First-principles data

| Crystal | System | Functional | Remark | Initial-state zinc 1s core-electron binding energy minus its mean value in the film without defects [eV] | ΔEB(Zn 1s, initial state) with respect to the same site in the defect-free cell [eV] |
|---|---|---|---|---|---|
| reduced-density amorphous InGaZnO₄ (ρ = 5.53 g cm⁻³) | Zn atom (bonded to 5 O; 3.61 Å from the defect) at an O vacancy holding one H (charge +1; as H on metal; the missing O was bonded to 2 In, 1 Ga and 1 Zn; nearest metals Ga at 1.8 Å, In at 2.2 Å, In at 2.6 Å, Zn at 3.6 Å and Zn at 3.7 Å) | r2SCAN | not checked against measurements; a learned potential made the glass; includes a lasting rearrangement of the glass; without the cell's charged background, about 0.2 eV higher per unit of positive charge; with the core hole its sign may differ | -0.38 | 0.08 |